[binary-encounter-Bethe (BEB) theory on G0W0 levels//ωB97X-D3(BJ)] gaseous Ti(tBu)Cl3, name: (tert-butyl)trichlorotitanium (remark: not checked against measurements): total electron-impact ionization cross section at 10 eV = 0.0461 Å², total electron-impact ionization cross section at 12 eV = 0.365 Å², total electron-impact ionization cross section at 15 eV = 3.26 Å², total electron-impact ionization cross section at 20 eV = 9.29 Å², total electron-impact ionization cross section at 30 eV = 17.5 Å², total electron-impact ionization cross section at 50 eV = 24.0 Å²